Simulation summary

According to r²SCAN+D3(BJ), a neutral oxygen interstitial in perovskite LaZrNO₂ (40-atom cell, μi = μi(pure element)) has a formation energy E_f of -1.19 eV.

At the HSE level, a neutral tellurium vacancy (next to 1 Cd and 3 Mg) in ordered Mg₀.₂₅Cd₀.₇₅S₀.₂₅Te₀.₇₅ in R3m (32-atom cell, μi = μi(pure element)) (remark: doubtful: it includes the strain energy of another functional's geometry) shows a formation energy E_f of 3.46 eV.

According to GGA-PBEsol, a neutral Si vacancy in GeSi4 in I41/a (40-atom cell, Si-rich) has a formation energy E_f of 3.33 eV.

At the r²SCAN level, a neutral yttrium vacancy in Ca₃YPt₄ in I4/mmm (32-atom cell, μi = μi(pure element)) (remark: doubtful) shows a formation energy E_f of 4.50 eV.

According to HSE, neutral hafnium on the scandium site in ScHf₂ZrN₄ in P2/m (32-atom cell, μi = μi(pure element)) (remark: doubtful: it includes the strain energy of another functional's geometry) has a formation energy E_f of 0.89 eV.

According to HSE, a neutral zinc vacancy (next to 6 Ga and 4 Zn) in LaZn₅Ga₇ in C2 (26-atom cell, μi = μi(pure element)) (remark: doubtful: it includes the strain energy of another functional's geometry) has a formation energy E_f of -0.16 eV.

At the TPSS level, a neutral chromium vacancy in V₆CrGe in Pm3̄ (32-atom cell, μi = μi(pure element)) (remark: doubtful: it includes the strain energy of another functional's geometry) shows a formation energy E_f of 3.00 eV.

According to r²SCAN+D4, a neutral Ag vacancy in AgInTe2 in P-4m2 (32-atom cell, from the pure elements) has a formation energy E_f of 0.53 eV.